Task: estimate the LAK on r²SCAN geometries result for an O atom (bonded to 3 In; 3.97 Å from the defect) at an O vacancy holding two H (charge 0; as two H on metals; the missing O was bonded to 2 In, 1 Ga and 1 Zn; nearest metals Zn at 2.0 Å, Ga at 2.4 Å, In at 2.5 Å, In at 2.5 Å and Ga at 3.3 Å) in InGaZnO₄ (amorphous, low density, 4.75 g/cm³) (remark: such values missed their lab check; a learned potential made the glass).
Answer: quadrupole coupling C_Q of ¹⁷O 2.58 MHz